Calculated properties

According to HSE06, IrCo4Ag (No. 156) has a ΔEf of -0.01 eV/atom.
At the PET-OMat-S (machine-learned potential) level, Pd4In3Sb (No. 65) shows a ΔEf of -0.29 eV/atom.
According to LDA, W3S2Se2Te2 (No. 156) (P3m1 order with 4% unlike pairs) (remark: doubtful: it includes the strain energy of another functional's geometry) has a ΔEf of -0.52 eV/atom.
According to r²SCAN, Y2PbSi (No. 38) has a ΔEf of -0.71 eV/atom.
At the PBEsol level, Rb2Sc2Bi2Se (No. 139) shows a ΔEf of -0.89 eV/atom.
At the PBEsol level, Cu8GaGe2 (Immm) shows a ΔEf of -0.01 eV/atom.
At the PET-OMat-S (machine-learned potential) level, HfTa4N4 (No. 87) shows a ΔEf of -1.04 eV/atom.
At the PET-OMat-S (machine-learned potential) level, K2LiMnH6 (No. 164) shows a ΔEf of -0.23 eV/atom.
At the LDA level, TiSiC2 (No. 186) shows a ΔEf of -0.08 eV/atom.
According to r²SCAN, Mg3Se2S (Pm) has a ΔEf of -1.53 eV/atom.
According to PBEsol, lithium orthovanadate (No. 121) has a ΔEf of -2.42 eV/atom.
According to r²SCAN, Hf3TiCu2 (No. 38) has a ΔEf of -0.13 eV/atom.